Computed values

Within r²SCAN, AlVO3 (R-3, rhombohedral) is found to have a density of 4.51 g cm⁻³, an energy above the convex hull of competing phases of 33 meV/atom and an E_coh of 6.31 eV atom⁻¹.

The point defect Cu_Sc in discandium trisulfide (Fddd, orthorhombic) was studied in the study of a defect (r2SCAN, along one configuration coordinate), where its FWHM of the defect emission band at 300 K equals 0.35 eV and its HR factor of the defect equals 12.9.